DFT results

[r2SCAN+rVV10] monoclinic Cd(OH)2·H2O (P21/m, #11): average volume per atom = 8.7 Å3/atom
[r2SCAN] monoclinic actinium copper carbide AcCuC(11-1) slab (C2/m, #12): surface energy per unit area = 0.91 J m-2
[r2SCAN] rhombohedral vanadium aluminum boride V2AlB5 (R-3m, #166): E_form = -0.55 eV per atom
[r2SCAN] tetragonal sodium barium antimonide NaBaSb (P4/nmm, #129): calculated minimum direct band gap = 0.90 eV